Simulation summary

Compound; Case; Method; Remark; Result
interfacial N dangling bond backed by three Ga, with H added, in HfO2/GaN(0001); 1.3 Å deep in GaN, interface 2, N-face (000-1) GaN/HfO2; HSE06 hybrid DFT; "one site in one model; a lower structure may be missing; not checked against measurements"; passivation energy ΔE_pass w.r.t. molecular H2 at E_F − E_VBM = E_g/2 in GaN (< 0 if exothermic) -2.27 eV
C_O + H near the interface of amorphous Al2O3 on amorphous InGaZnO4; 6.9 Å into the a-InGaZnO4 from interface 1; r2SCAN meta-GGA; "one site in one model; includes a wider rearrangement of the stack; an unsure charge correction; the passivant doesn't stay bonded at the defect; its depth differs with its charge; not checked against measurements"; passivation energy with respect to molecular H2 for E_F at midgap of amorphous InGaZnO4 (exothermic < 0) -1.64 eV